Task: estimate the HISS result for interstitial hydrogen in low-density amorphous InGaZnO$_{4}$ (5.24 g/cm³) (32 sampled sites that can trap electrons, Fermi level at the conduction band minimum) (remark: a learned potential made the glass).
Answer: share of sites whose stable charge is +1 69 % and share of sites whose stable charge is -1 31 %